{"formula": "pre-reaction complex in the gas-phase reaction of Al(CH3)3 with SiH3NHSiH3 to give Al(N(SiH3)2)(CH3)2 and CH4", "case": "singlet; second reactant: a molecular model of an imide bridge; surface modeled: silicon nitride", "xc": "ωB97X-D3(BJ)", "entropy change from the isolated reactants at 298 K and 1 bar [J/(mol K)]": -192.5, "net charge of the first reactant fragment from Hirshfeld population analysis [e]": -0.26}
{"formula": "reactant-side complex (gas-phase oxidative addition, MoCl4 + N2H4 → Mo(NH2)2Cl4)", "case": "triplet state", "xc": "ωB97X-D3(BJ)", "entropy change from the isolated reactants at 298 K and 1 bar [J/(mol K)]": -157.4, "net charge of the first reactant fragment from Hirshfeld population analysis [e]": -0.21, "net spin population (α − β) on the first reactant moiety": 1.97}
{"formula": "pre-reaction complex of the gas-phase addition WOCl4 + N2H4 → W(NH2NH)(OH)Cl4", "case": "in the singlet electronic state", "xc": "ωB97X-D3(BJ)", "entropy change from the isolated reactants at 298 K and 1 bar [J/(mol K)]": -155.1, "net charge of the first reactant fragment from Hirshfeld population analysis [e]": -0.28}
{"formula": "the reactant complex of the gas-phase protolysis MoOCl3 + CH3OH → MoO(CH3O)Cl2 + HCl", "case": "doublet", "xc": "ωB97X-D3(BJ)", "entropy change from the isolated reactants at 298 K and 1 bar [J/(mol K)]": -169.4, "net charge of the first reactant fragment from Hirshfeld population analysis [e]": -0.23, "net spin population (α − β) on the first reactant moiety": 0.98}